1. ZrV2S2Se4 (#5): rVV10 volume 21.7 Å³ per atom
2. Mg2HfTiO6 (R3), -1.5% uniaxial strain along [0001]: GGA-PBEsol calculated smallest direct gap 3.802 eV
3. Ba3GaO (#221): GGA-PBEsol Drude plasma energy (mean over directions) 3.433 eV, resistivity times mean free path, ρλ (mean over directions) 15.35 10⁻¹⁶ Ω m², Poisson's ratio (Hill average) 0.293, longitudinal speed of sound in a polycrystal 3.347 km/s, transverse speed of sound in a polycrystal 1.811 km/s, elastic Debye temperature 192.4 K
4. LiY2AuO2Te2 (#115), +2.4% [100] uniaxial strain: r²SCAN volume 20.0 Å³ per atom